Computed values

Task: estimate the DFT (r2SCAN) result for CaLaRh2Ge2 (P4/nmm).
Answer: net magnetization 0.00 μB per atom

Task: estimate the DFT (r2SCAN) result for ordered Mg0.5Zn0.5 (Fd-3m) (spin-restricted).
Answer: computed energy gap 0.00 eV
As measured, Mg0.5Zn0.5 (phase not stated) has a band gap of 0 eV (metallic, no gap).

Task: estimate the DFT-PBEsol result for BaNiAs (P6_3/mmc).
Answer: net magnetization 0.00 μB per atom

Q: What does DFT (r2SCAN) give for CaW2Al4 (I4/mmm)?
A: The average volume per atom is 17.3 A^3/atom.